Computed values

When C10H8BrN3O2 (P21/m) (-1% biaxial strain in the (001) plane) is calculated with r2SCAN+D3(BJ) (remark: doubtful: the k-points may have missed a band edge, or a crossing of bands), the orientationally averaged effective hole mass (harmonic average) is 4.709 m_e.
When CH3GeNO (Pnma) is calculated with rVV10, the orientationally averaged effective hole mass (harmonic average) is 2.688 m_e.
When InBN2 (R3m) is calculated with optB88-vdW, the orientationally averaged effective hole mass (harmonic average) is 0.323 m_e.
When C26H8Br2F14N2O4 (P-1) (at 2 GPa) is calculated with mBEEF (remark: doubtful), the orientationally averaged effective hole mass (harmonic average) is 4.754 m_e.
We ran rev-vdW-DF2 on orpiment (As2S3) (-3.6% uniaxial strain along [001], other dimensions held) and found that its orientationally averaged effective hole mass (harmonic average) is 0.723 m_e, its total energy per atom referenced to zero strain is 10.09 meV atom⁻¹ and its uniaxial tensile stress (negative in compression) is -4.031 GPa.
When Ga7P3As3Sb (Imm2) is calculated with TM, the orientationally averaged effective hole mass (harmonic average) is 0.171 m_e.
When Si2C3 (C2/m) (-1% uniaxial strain along [100]) is calculated with DFT-r2SCAN, the orientationally averaged effective hole mass (harmonic average) is 0.396 m_e, the total energy per atom referenced to zero strain is 1.302 meV atom⁻¹ and the uniaxial tensile stress (negative in compression) is -4.132 GPa.
When ordered MgS0.125Se0.875 (P3m1) (-3% biaxial strain in the (0001) plane) is calculated with SCAN+rVV10, the orientationally averaged effective hole mass (harmonic average) is 0.751 m_e.
When C-type Lu2Si2O7 (at 1.5 GPa) is calculated with TM, the orientationally averaged effective hole mass (harmonic average) is 2.655 m_e.
We ran DFT-r2SCAN on Cd5Zn2Se7 (R3m) and found that its orientationally averaged effective hole mass (harmonic average) is 0.278 m_e.
When CsKTeSe (P3m1) (+2.4% uniaxial strain along [11-20], other dimensions held) is calculated with DFT (LDA) (remark: doubtful), the orientationally averaged effective hole mass (harmonic average) is 1.289 m_e.
When huntite-type YAl3B4O12 (at 12 GPa) is calculated with DFT-HSE06 (remark: doubtful), the orientationally averaged effective hole mass (harmonic average) is 5.857 m_e.
We ran r2SCAN+rVV10 on CH3SiNO (Pnma) (on the lattice of CH3GeNO) and found that its orientationally averaged effective hole mass (harmonic average) is 2.855 m_e.
We ran DFT-r2SCAN on CuC2N3 (Cmcm) (remark: doubtful) and found that its orientationally averaged effective hole mass (harmonic average) is 1.009 m_e.
We ran DFT-PBEsol on Al7P4Sb3 (R3) and found that its orientationally averaged effective hole mass (harmonic average) is 0.302 m_e, its G_VRH is 37.11 GPa, its polycrystalline Young's modulus (Hill) is 94.62 GPa, its elastic constant C11 is 126.1 GPa and its elastic constant C12 is 45.34 GPa.
When BaHfSb2O8 (P-3m1) is calculated with optPBE-vdW, the orientationally averaged effective hole mass (harmonic average) is 2.850 m_e.
We ran DFT-PBEsol on CsBiS2 (R3m) and found that its orientationally averaged effective hole mass (harmonic average) is 1.380 m_e, its G_VRH is 20.80 GPa, its polycrystalline Young's modulus (Hill) is 53.21 GPa, its elastic constant C11 is 65.34 GPa and its elastic constant C12 is 25.94 GPa.
We ran rVV10 on C7H8Se (P21) and found that its orientationally averaged effective hole mass (harmonic average) is 2.961 m_e.
When ordered Ga0.5Al0.5Sb (P3m1) is calculated with TM, the orientationally averaged effective hole mass (harmonic average) is 0.137 m_e.
We ran DFT-r2SCAN on 3C-AlN (at 6 GPa) (remark: doubtful) and found that its orientationally averaged effective hole mass (harmonic average) is 0.700 m_e.
We ran DFT-r2SCAN on BaCa2CdSi2O8 (P-3m1) (remark: doubtful) and found that its orientationally averaged effective hole mass (harmonic average) is 2.682 m_e.
We ran r2SCAN+rVV10 on CdAt2 (R-3m) and found that its orientationally averaged effective hole mass (harmonic average) is 0.644 m_e.
We ran GLLB-SC on CaTiF6 (Fm-3m) (remark: doubtful) and found that its orientationally averaged effective hole mass (harmonic average) is 1.884 m_e.
We ran DFT (LDA) on H2Ca2O3 (P-3m1) (remark: doubtful) and found that its orientationally averaged effective hole mass (harmonic average) is 1.328 m_e.
When BaS (Pm-3m) (at 6 GPa) is calculated with PBEsol+D3(BJ) (remark: doubtful), the orientationally averaged effective hole mass (harmonic average) is 0.331 m_e.
We ran r2SCAN+rVV10 on SbInO3 (Cm) (remark: doubtful) and found that its orientationally averaged effective hole mass (harmonic average) is 1.916 m_e.
We ran r2SCAN+D3(BJ) on LiTaI6 (C2/m) and found that its orientationally averaged effective hole mass (harmonic average) is 0.662 m_e.
When H8N2ClF (F-43m) (at 7.5 GPa) is calculated with WC, the orientationally averaged effective hole mass (harmonic average) is 1.356 m_e.
We ran DFT-r2SCAN on Li2TeF6 (P-31m) (P-31m order with 33% unlike pairs) and found that its orientationally averaged effective hole mass (harmonic average) is 2.770 m_e and its energy measured from that of the P-31m ordering with an unlike-pair fraction of 67% is 484.6 meV atom⁻¹.
We ran LAK on Pb3ZrHf2O9 (Cm) (on the lattice of Pb3ZrTi2O9) and found that its orientationally averaged effective hole mass (harmonic average) is 0.560 m_e.
When BaSCl (C2/m) is calculated with DFT-PBEsol (remark: doubtful: two programs disagree under PBEsol), the orientationally averaged effective hole mass (harmonic average) is 2.437 m_e.
We ran vdW-DF-C09 on SnSe (P21/m) and found that its orientationally averaged effective hole mass (harmonic average) is 0.186 m_e. Measurements on SnSe (orthorhombic, distorted NaCl, Pnma) find a hole mass of 0.15 m_e.